Simulation summary

m-hafnium(IV) oxide, Ni-on-Hf substitution, net spin 2 μB at charge -2 and 1 μB at charge -3 | DD-r²SCAN (remark: the carrier changes its orbital on the way; one vibration describes it poorly; such barriers missed their lab check, and real ones can be far lower) | classical capture barrier from the configuration-coordinate curves (electron capture at charge -2) 0.38 eV
4H-SiC [P63mc], Cd on Si's site, on the hexagonal site of Si, net spin 2 μB at charge 0 and 1 μB at charge -1 | DD-r²SCAN (remark: from an extrapolated curve; such barriers missed their lab check, and real ones can be far lower) | classical capture barrier from the configuration-coordinate curves (hole capture at charge -1) 0.63 eV
α-quartz silicon(IV) oxide [No. 154], complex of a H interstitial defect and the O self-interstitial, net spin 1 μB at charge 0 and 0 μB at charge -1, in a metastable form at charge -1 | HSE06 (remark: such barriers missed their lab check, and real ones can be far lower) | classical capture barrier from the configuration-coordinate curves (electron capture at charge 0) 0.78 eV | Marcus capture barrier (electron capture at charge 0) 0.99 eV | Marcus capture barrier (hole capture at charge -1) 0.11 eV
beta-trisilicon tetranitride, Bi-on-Si substitution, net spin 1 μB at charge -2 and 0 μB at charge -3 | HISS (remark: it has rearranged away from the named sites; one vibration describes it poorly; such barriers missed their lab check, and real ones can be far lower) | classical capture barrier from the configuration-coordinate curves (electron capture at charge -2) 0.01 eV | Marcus capture barrier (electron capture at charge -2) 0.03 eV
diamond cubic elemental silicon [No. 227], complex of a substitutional Au impurity and a F interstitial defect, net spin 1 μB at charge +1 and 2 μB at charge 0 | HSE06 (remark: it has rearranged away from the named sites; the spin is unsure; from an extrapolated curve; such barriers missed their lab check, and real ones can be far lower) | classical capture barrier from the configuration-coordinate curves (electron capture at charge +1) 1.78 eV | classical capture barrier from the configuration-coordinate curves (hole capture at charge 0) 0.19 eV